First-principles data

formula; symmetry; system; functional; remark; result; measured
MgNiSn2; Cmmm; (100) surface, 4.6 Å film; PBEsol; -; density of electronic states g(E) within roughly 0.2 eV on either side of the Fermi level 0.599 states/eV per atom; -
Co4ZnGa3(11-20) slab; R-3m; 4.0 Å thick film; PBEsol; -; surface formation energy 1.95 J m-2; -
ordered HgSe0.2Te0.8; I-4; -; r2SCAN; -; "lattice parameter along the a axis 10.26 angstrom; c-axis length 6.499 angstrom; D_calc 7.725 g/cc; average distance from each atom to its closest neighbor 2.767 angstrom; minimum distance between any two atoms 2.700 angstrom"; -
Ti3IrO(110) slab; Cmcm; 11.4 Å thick film; SevenNet-0 (machine-learned potential); doubtful: the cells may differ in a second way, such as a distortion that only some of them made, so their differences needn't come from the stated change; surface formation energy 1.53 J m-2; -
CoCu6Al; R-3m; (11-20) surface, 6.0 Å film; HISS; doubtful: it includes the strain energy of another functional's geometry; surface formation energy 1.48 J m-2; -
TiRhCu2(100) slab; I4/mmm; 7.1 Å thick film; r2SCAN; -; surface formation energy 2.22 J m-2; -
YLuHf4C3N3; P2/m; -; HSE06; -; calculated bandgap energy 0.00 eV; -
Zr3Ti4NiSi8; Pm; V_Si^0 defect (site 1 of 8), 32 atoms/cell; PBEsol; -; density of electronic states g(E) within roughly 0.4 eV on either side of the Fermi level 0.617 states/eV per atom; -
YAgSe2; P3m1; -; HSE06; -; atomic volume 26.5 Å³ per atom; -
PdBiTe(001) slab; P213; 10.0 Å thick film; vdW-DF3-opt1; -; WF 4.56 eV; -
Fr4RbBr5; Immm; (010) surface, 14.5 Å film; PET-MAD-S 1.6 (machine-learned potential); -; surface formation energy 0.09 J m-2; -
Ga4Ge4Te3S; Pm; -; PET-OMat-S+D3(BJ) (machine-learned potential); -; ΔH_f -0.26 eV atom⁻¹; -
Fe2Co3; -; (0001) film, about 10 Å thick ({111} on the underlying cubic axes), with Ru for the outermost Fe; r2SCAN; -; calculated bandgap energy 0.00 eV; -
AuCrTe2(10-10) slab; R-3m; 10.3 Å thick film; HSE06; -; net magnetization 0.77 Bohr magnetons per atom; -
MnCo3Al2; P4/mmm; Ge_Al defect, 1/8 substitution; r2SCAN; -; substitution energy 0.60 eV; -
ferroelectric LiTaO3; R3c; Ge_Li defect, 1/8 substitution; HSE06; -; "calculated widest band gap in the vicinity of the Fermi level 3.109 eV; calculated energy gap between occupied and unoccupied states 0.000 eV"; undoped LiTaO3 (R3c): band gap = 4.7 eV
MgCd5HgTe7; P1; -; HISS; -; "calculated widest band gap in the vicinity of the Fermi level 1.772 eV; calculated energy gap between occupied and unoccupied states 1.772 eV"; -
YScIr(001) slab; Pnma; 8.6 Å thick film; HSE06; -; WF 2.91 eV; -
In2GeSiO7; Cm; V_Ge^0 defect, 44 atoms/cell; r2SCAN; -; "total magnetization of the cell 4 μB; largest atomic spin magnetic moment 0.958 μB"; -
SrCaRu2O6; Amm2; H_O defect (site 2 of 4), 1/18 substitution; HSE06; -; density of electronic states g(E) within roughly 0.4 eV on either side of the Fermi level 0.277 states/eV per atom; -
VIr2Al8; Immm; Si substituting for Al (next to 7 Al, 3 Ir and 1 V), 1 in 32; HSE06; -; density of electronic states g(E) within roughly 0.4 eV on either side of the Fermi level 0.109 states/eV per atom; -
ScSbO4; P21/c; -; PBEsol; -; average electron effective mass 0.45 m_e; -
Y2Ge5(100) slab; Pmmn; 3.9 Å thick film; r2SCAN; -; surface formation energy 0.85 J m-2; -
CuP4; P21/c; (010) surface, 9.7 Å film; r2SCAN+D3(BJ)-ATM; -; surface formation energy 0.81 J m-2; -
cubic perovskite BaSnO3; -; Lu_Ba defect, 1/8 substitution; r2SCAN; -; "lattice parameter along the a axis 4.146 angstrom; lattice volume change on a per-atom basis 1.078 %"; -
NiCuSn2; Pmma; V_Ni^0 defect, 32 atoms per supercell, pure elements as reference; PBEsol; -; energy of formation 0.44 eV; -
paramontroseite VO2; Pnma; (100) surface, 4.6 Å film; r2SCAN; -; net magnetization 0.33 Bohr magnetons per atom; -
NbCo5; C2/c; Ru substituting for Co (next to 10 Co and 2 Nb), 1 in 30; PET-OMat-S (machine-learned potential); -; substitution energy 0.05 eV; -
ferroelectric RbH2PO4; -; F_O defect (next to 1 H and 1 P), 1/16 substitution; r2SCAN+D3(BJ)-ATM; doubtful; "total magnetization of the cell 0.404 μB; largest atomic spin magnetic moment 0.009 μB"; -
Sc5In3N8; P2/m; neutral In vacancy (site 2 of 2), 32-atom cell, from the pure elements; r2SCAN; -; energy of formation 5.38 eV; -
BaBe2ZnB2O6F2; P-3; -; PBEsol; -; ΔH_f -2.76 eV atom⁻¹; -
Zr5TaC2N4; P-6m2; V_N^0 defect (6-fold site), 48 atoms/cell; HSE06; -; density of electronic states g(E) within roughly 0.4 eV on either side of the Fermi level 0.206 states/eV per atom; -